[PBEsol] BiRhSr in #11, (010) surface plane, film thickness 9.0 Å: work function φ = 3.91 eV
[HSEsol] AuCuPt2 in #194, (11-20) surface plane, film thickness 6.9 Å (remark: doubtful): work function φ = 4.92 eV
[r²SCAN] AlCoCu3 in #107, (110) surface plane, film thickness 5.6 Å: work function φ = 4.53 eV
[r²SCAN] CuK4RbSb2 in #166, (10-10) surface plane, film thickness 8.5 Å: work function φ = 2.43 eV
[r²SCAN] Sn5BiSe6 in C2/m, (010) surface, 12.4 Å film: work function φ = 3.69 eV
[r²SCAN] AlCoIr2 in #156, (11-20) surface plane, film thickness 5.4 Å (remark: doubtful): work function φ = 4.69 eV
[vdW-DF] V4W5 in I4/mmm, (100) surface, 9.2 Å film: work function φ = 3.24 eV
[HSE06] La3Zn2 in #139, (101) surface plane, film thickness 11.0 Å: work function φ = 3.07 eV
[PBEsol] CoHf2Si2 in #12, (010) surface plane, film thickness 5.8 Å: work function φ = 4.29 eV
[PBEsol] Au6Mg2Pd in #12, (010) surface plane, film thickness 7.9 Å: work function φ = 4.55 eV
[HSEsol] AuCrPd3 in #15, (110) surface plane, film thickness 8.6 Å (remark: not the ground state): work function φ = 4.95 eV
[HSE06] Ta5W4Ru, (110) film, about 9 Å thick: work function φ = 4.84 eV